Calculated properties

V_N–2H complex near the Si₃N₄/Si(001) interface, 3.7 Å into the amorphous Si3N4 from interface 1 by HSE06 (remark: one site in one model; the defect moves or rebonds away from this site; not checked against measurements) => binding energy (positive if bound) relative to 2 free H atoms (charge -1 before and after) 4.93 eV, binding energy (positive if bound) relative to 2 free H atoms (Fermi level at the CBM of Si) 4.93 eV
oxygen vacancy with 2 incorporated hydrogen atoms near the interface of amorphous SiO₂ on amorphous InGaZnO₄, 6.3 Å into the amorphous InGaZnO4 from interface 2 by r2SCAN (remark: one site in one model; an unsure charge correction; a lower structure may be missing; the passivant doesn't stay bonded at the defect; includes a wider rearrangement of the stack; its depth differs with its charge; not checked against measurements) => binding energy (positive if bound) relative to 2 free H atoms (Fermi level at the VBM of amorphous InGaZnO4) 8.98 eV, binding energy (positive if bound) relative to 2 free H atoms (Fermi level at mid-gap of amorphous InGaZnO4) 7.47 eV, binding energy (positive if bound) relative to 2 free H atoms (Fermi level at the CBM of amorphous InGaZnO4) 5.96 eV
O vacancy decorated with 2 H atoms in the interfacial region of Al₂O₃ on In₀.₅Ga₀.₅As(110), 0.3 Å into the amorphous Al2O3 from interface 1, the upper (110) face of In0.5Ga0.5As against Al2O3 by HISS (remark: one site in one model; includes a wider rearrangement of the stack; not checked against measurements) => binding energy (positive if bound) relative to 2 free H atoms (charge 0 before and after) 3.10 eV, binding energy (positive if bound) relative to 2 free H atoms (Fermi level at mid-gap of In0.5Ga0.5As) 4.62 eV, binding energy (positive if bound) relative to 2 free H atoms (Fermi level at the CBM of In0.5Ga0.5As) 3.79 eV
V_O–2H complex near the HfO₂/Si(001) interface, 6.5 Å into the amorphous HfO2 from interface 1, the upper (001) face of Si against HfO2 by HSE06 (remark: one site in one model; a lower structure may be missing; not checked against measurements) => binding energy (positive if bound) relative to 2 free H atoms (charge +2 before and after) 5.48 eV, binding energy (positive if bound) relative to 2 free H atoms (Fermi level at the VBM of Si) 5.48 eV, binding energy (positive if bound) relative to 2 free H atoms (Fermi level at mid-gap of Si) 5.48 eV